According to r²SCAN with HSE06 band edges, V_Ti in TiSn3O8 in Immm (remark: further charges may be stable) has a full width at half maximum of the emission band at 300 K for electron capture at charge -3 of 0.58 eV. At the r²SCAN level, a configurationally random alloy of InScN (75% In) in P6_3mc shows an atomic volume of 15.3 Å³ per atom. According to r²SCAN+rVV10 with HSE06 band edges, Te vacancy in Cu2ZnGeTe3S in Cm (site 2a at 0.61 0 0.2, in the growth that favours it most) (remark: further charges may be stable) has a formation energy at the VBM for charge state 0 of 1.65 eV. According to r²SCAN, a (1 1 0)-oriented NiPt8 surface in I4/mmm (3 Pt termination above NiPt2) has a surface energy of 1.96 J/m^2. At the r²SCAN with HSE06 band edges level, Cd_Ag in KAg5S3 in P-62c (Wyckoff position 6h (0.36, 0.36, 0.25)) shows a (0/+) level relative to the valence band maximum of 1.18 eV and a (0/+) level's depth below the conduction band minimum of 0.03 eV. At the r²SCAN level, the Mg_Hf-Si_Hf complex in monoclinic HfO2 in P2_1/c (remark: the host may rearrange around Mg_Hf–Si_Hf(+1); a lower state of Mg_Hf–Si_Hf(+1) may be missing) shows a pair binding energy for Mg_Hf⁰ + Si_Hf⁺ ⇌ (Mg_Hf–Si_Hf)⁺ (> 0 is attractive) of 1.20 eV. According to r²SCAN, a dilute solid solution of gallium in ordered TiGe0.5Si1.5 in Pmmn (remark: it replaces Ge; with a chemical potential of 0.0 eV for the replaced atom) has a heat of solution with respect to the pure elemental solute of -0.25 eV. According to r²SCAN+rVV10 with HSE06 band edges, V_Te in Ag2SnTe2Se in Cmc2_1 (defect formation energy minimized over growth conditions) (remark: further charges may be stable) has a formation energy at the VBM for charge state 0 of 0.97 eV. According to r²SCAN, a dilute solid solution of gallium in NiPdSi2 in P2_1/m (remark: it replaces Si; with a chemical potential of -0.09 eV for the replaced atom) has a heat of solution with respect to the pure elemental solute of -0.22 eV. At the r²SCAN level, the (110) surface of Sc5NiCu4 in P4/mmm (ending in Sc5NiCu4 over Sc5NiCu4) shows a vacuum work function of 3.55 eV. According to r²SCAN with HSE06 band edges, Nd incorporated on the In sublattice in cubic InN (atomic chemical potentials pinned by the products of host decomposition) has a formation energy at the VBM for charge state 0 of 0.83 eV. According to r²SCAN+rVV10, neutral V_Cl in Cs3In2Cl9 in R-3c (Wyckoff position 36f (0.0, 0.17, 0.41), in the Cl-rich limit) has an unrelaxed defect formation energy of 3.43 eV and a total moment difference (final − initial) of 1 μB. According to HSE, V_Mg in Cs4Mg3H10 in Cmce (8f site at (0, 0.12, 0.84)) has a (0/2+) level relative to the valence band maximum of 1.95 eV, a (0/2+) level's depth below the conduction band minimum of 2.32 eV, a (2−/0) level relative to the valence band maximum of 3.02 eV and a (2−/0) level's depth below the conduction band minimum of 1.25 eV. According to HSE, a (11-20)-oriented rhabdophane-type LaPO4 surface (half a plane of O termination above half a plane of O, half a plane of La2P2, half a plane of O, 2 O, half a plane of O and LaP, from the bulk band edges) has a CBM depth below vacuum of 1.36 eV. At the r²SCAN level, the (110) surface of Ta3Cr3C in Fd-3m (ending in Ta2Cr3C over Cr and, on the other side, ending in Cr over 2 Ta) shows an average surface formation energy of 3.42 J/m^2 and a half the trace of the mean surface stress tensor (tensile positive) of 3.2 N/m. According to r²SCAN+U+rVV10, a (0 1 0)-oriented monoclinic MnSO3·3H2O surface (O (out of O2H) termination above H, H, OH (out of O2H) and S) has a local moment on the manganese atoms nearest the surface of 4.24 μB. According to r²SCAN, a configurationally random alloy of Y1.25Er3.75Si3 in P6_3/mcm has an alloy mixing energy E_mix of 1.9 meV atom⁻¹, an Ω (regular solution model) of 0.016 eV per shared site, a crystal density of 7.16 g/cm³ and a volume expansion relative to Vegard's rule of 0.0 %. At the r²SCAN+rVV10 with HSE06 band edges level, Ho_Zr in 1T-ZrSe2 (remark: 4f levels left out) shows a (−/0) level relative to the valence band maximum of 0.01 eV and a (−/0) level's depth below the conduction band minimum of 0.96 eV. According to r²SCAN+rVV10, the (011) surface of SeO2 in P212121 (ending in O over Se, O and O) has an isotropic surface stress f (tensile positive) of -0.2 N/m. At the r²SCAN level, a (1 0 3) slab of Ca2YW2O8(AsO4) in I4_1/a (Ca2YO2 termination above O) shows a surface energy of 0.91 J/m^2. At the r²SCAN+rVV10 with HSE06 band edges level, F_Se in Al2TeSe2 in I4_1md shows a zero-phonon transition energy for electron capture by the q = 0 defect of 1.81 eV and a Franck–Condon shift for electron capture at charge 0 of 1.56 eV. According to r²SCAN+rVV10 with HSE06 band edges, Cd_Se in ordered Mg0.2Cd0.8Se in I-4 (growth environment most conducive to this defect, lattice site 2c (0, 0.5, 0.25)) has a formation energy at the VBM for charge state +2 of -0.47 eV. According to r²SCAN+U, kutnohorite CaMn(CO3)2 has a convex hull distance ΔE_hull of 0.0 meV atom⁻¹ and a crystal density of 3.17 g/cm³. As measured, it has a density of 3.12 g/cm³ (kutnahorite, dolomite type, specific gravity). At the r²SCAN level, Li15Ta16O48 in R3 shows a net spin moment of 0.01 Bohr magnetons per atom. According to r²SCAN+rVV10, a (10-11)-oriented Ba5As3 surface in P6_3/mcm (Ba termination above As) has an isotropic surface stress f (tensile positive) of 0.2 N/m. According to r²SCAN+rVV10 with HSE06 band edges, F_Te in CaAl2Te4 in P4/nbm has a (0/+) level relative to the valence band maximum of 1.64 eV, a (0/+) level's depth below the conduction band minimum of 0.34 eV, a (−/0) level relative to the valence band maximum of 1.78 eV and a (−/0) level's depth below the conduction band minimum of 0.20 eV. According to HSE, the (100) surface of KInTe2 in I4/mcm (ending in Te over KIn, from the bulk band edges) has a CBM depth below vacuum of 4.09 eV. According to HSE, a (1 2 1)-oriented YCrS3 surface in Pnma (S (out of 3 S) termination above 2 S (out of 3 S) and S, from the bulk band edges) has a CBM depth below vacuum of 5.18 eV. At the r²SCAN with HSE06 band edges level, C on As's site in Al5As3S3 in Pmm2 (site 1c at 0.5 0 0.26, in the growth that favours it most) shows a formation energy at the VBM for charge state 0 of 2.19 eV and a formation energy at the VBM for charge state -1 of 2.27 eV. At the r²SCAN level, the Be_Al-Be_Al complex in w-AlN shows a lowest obtained energy ΔE_min at 4.37 Å defect spacing and charge -2, measured from the closest-pair configuration of -0.23 eV. According to r²SCAN, a (1 1 1)-oriented C15 HoIr2 surface (half a plane of Ir termination above Ho) has a vacuum work function of 3.08 eV. At the r²SCAN with HSE06 band edges level, F_Se in Sc2Se3 in Fddd (32h site at (0.12, 0.37, 0.21), under the most favorable growth conditions for the defect) (remark: further charges may be stable) shows a defect formation enthalpy with the Fermi energy at midgap of 0.50 eV.